{"formula": "densified amorphous SiO2", "case": "one CH4 molecule, at one cell's bottleneck, in a ring of 9 Si and 9 O atoms, centred 2.17 Å from the nearest atom of the undisturbed glass, closest contact H to O 2.05 Å", "xc": "PBE0-D3(BJ) on r²SCAN+rVV10 geometries", "remark": "not checked against measurements; the glass is a bond-switching model", "permeation barrier (highest point on the lowest-barrier path through the glass, relative to the free gas) [eV]": 2.60, "migration barrier from the lowest-energy site to the highest saddle point on the most favorable path through the glass [eV]": 2.44}